First-principles data

- InGaZnO4 (amorphous, low density, 4.75 g/cm³), In atom (bonded to 4 O and 1 H; to 5 O without the defect; 1.98 Å from the defect) at an O vacancy holding two H (charge 0; as two H on metals; the missing O was bonded to 2 In and 1 Ga; nearest metals Ga at 1.7 Å, In at 2.0 Å, In at 2.4 Å, Ga at 3.3 Å and Zn at 3.8 Å): HSE06 on r2SCAN geometries (remark: such values missed their lab check, which had only other elements; a learned potential made the glass) ¹¹⁵In NQCC (C_Q) -143 MHz
- Y2Au2In in P4/mbm, tetragonal, r2SCAN structure: r2SCAN + Boltzmann transport with a constant mean free path (remark: this method missed its lab check; the mean Hall coefficient's sign depends on the scattering that is assumed; the bands' parts of the mean Hall coefficient nearly cancel, so unequal scattering could change even its sign; so anisotropic that a polycrystal's value can lie far from the mean) ordinary Hall effect (OHE) coefficient in a weak a-axis magnetic field at 295 K (negative for electrons) 0.846 ×10⁻¹⁰ m³/C, weak-field ordinary Hall constant at 295 K for a c-axis field (positive if hole-like) -1.15 ×10⁻¹⁰ m³/C, orientationally averaged weak-field ordinary Hall coefficient at 295 K 0.180 ×10⁻¹⁰ m³/C
- CO adsorbed on Ru(0001) precovered with 7.9 O per nm², 1.02 nm² cell: RPBE//rev-vdW-DF2 (remark: the same calculation in rev-vdW-DF2 missed its lab check on clean surfaces) adsorption energy E_ads (negative = bound) -1.17 eV, ΔE_ads relative to the clean surface (positive = weaker adsorption) 0.48 eV
- gas-phase ion-pair dissociation e⁻ + BFCl → BF⁺ + Cl⁻ + e⁻: B2GP-PLYP-D3(BJ)//ωB97X-D3(BJ) (remark: not checked against measurements) 0 K thermochemical limit for the reaction 10.26 eV
- gas-phase reaction SiF3(NMe2) → SiHF3 + MeN=CH2: CCSD(T)//PBE0-D3(BJ) (remark: not checked against measurements) one-step enthalpic barrier at 298 K 335.3 kJ/mol
- amorphous In-Ga-Zn-O (In:Ga:Zn = 4:2:3), O atom (bonded to 2 In and 2 Ga; 2.43 Å from the defect) at an O vacancy holding two H (charge 0; as two H on metals; the missing O was bonded to 3 In and 1 Zn; nearest metals Zn at 2.1 Å, In at 2.2 Å, In at 2.3 Å, In at 2.5 Å and Zn at 3.1 Å): HSE06 on r2SCAN geometries (remark: such values missed their lab check; a learned potential made the glass) ¹⁷O NMR quadrupolar coupling parameter C_Q 2.79 MHz
- amidinate transfer from Al(Me-amd)I* to the Al/Ir-terminated IrAl(110) surface to give AlI* and Me-amd*, Me-amd: N,N'-dimethylacetamidinate: r2SCAN+rVV10//rev-vdW-DF2 (remark: the same calculation in rev-vdW-DF2 missed its lab check; DFT didn't follow the whole path) activation energy from the adsorbed reactant 0.72 eV
- GaAs in F-43m, cubic, shear displacement of 1/6[11-2] across the (111) slip plane, in the glide set, beside an intrinsic fault, as in twinning: PBEsol on r2SCAN geometries (remark: not checked against measurements) unstable stacking energy measured from the perfect lattice, with relaxation only perpendicular to the slip plane 1321 mJ/m², total fault energy after complete slip with respect to the perfect lattice (normal relaxation only) 44.2 mJ/m²
- O at the coincidence-site-lattice interface Ir(111)/bcc Ta(110), most stable interstitial site, one solute atom per 0.77 nm², matched at 6:5 surface cells, rotated by 19.5°, Ta strained by 0.8% and -1.3%: DFT-r2SCAN (remark: not checked against measurements; an idealized interface, with no sites tried inside the Ta) solute binding energy relative to a substitutional site in bulk Ir, negative if bound -5.54 eV
- TiCpCl3 adsorbed on Si-terminated C54-TiSi2(111): RPBE//rev-vdW-DF2 (remark: the same calculation in rev-vdW-DF2 missed its lab check) adsorption energy E_ads (negative = bound) 0.36 eV, formation energy ΔEf with respect to solid titanium and gaseous CH4, HCl and H2 2.46 eV
- gaseous BMe2(OH), name: hydroxydimethylborane: ωB97X-D3(BJ) B–C distance (center to ligand) 1.576 Å, d(B–O) 1.370 Å, ∠C–B–C 122 deg, smallest carbon–boron–oxygen angle 117 deg, maximum C–B–O valence angle 121 deg
- amorphous In-Ga-Zn-O (In:Ga:Zn = 1:4:1), nearest metal to an H on metal at interstitial H (charge -1): LAK on r2SCAN geometries (remark: such values missed their lab check; a learned potential made the glass; some sites include a lasting rearrangement of the glass; most sites probably have a lower form) mean absolute ⁷¹Ga quadrupolar coupling constant C_Q over 6 sites where that atom is Ga 19.4 MHz, smallest magnitude of the ⁷¹Ga quadrupole coupling constant C_Q over 6 sites where the metal is Ga 10.5 MHz, ⁷¹Ga QCC magnitude (C_Q), max. of 6 sites where the metal is Ga 23.8 MHz, 1σ spread in the absolute ⁷¹Ga quadrupole coupling constant C_Q across 6 sites where the atom is Ga 5.2 MHz